DFT results

crystal, symmetry, system, theory, remark, result
wurtzite GaP, -, "point defect Ga_i, in the growth environment that most promotes this defect", r2SCAN with HSE06 band edges, further charges may be stable, formation energy with Fermi level at valence band top (charge +2) 2.00 eV; formation energy with Fermi level at valence band top (charge +1) 1.85 eV; formation energy with Fermi level at valence band top (charge 0) 3.99 eV
CsHoCdTe3, Cmcm, Cd vacancy, r2SCAN+rVV10 with HSE06 band edges, 4f levels left out, transition level above valence band (-1/-2) 0.77 eV; transition level below conduction band (-1/-2) 1.43 eV
(001)-oriented Ruddlesden-Popper Sr2FeO4 surface, -, "top layer O, then Sr", DFT (r2SCAN), -, outer atoms move out from slab middle (O) -0.02 Å
(110)-oriented Ge4Se3S surface, No. 31, "top layer GeS, then GeSe, from the bulk band edges", DFT (r2SCAN), -, electron affinity 3.81 eV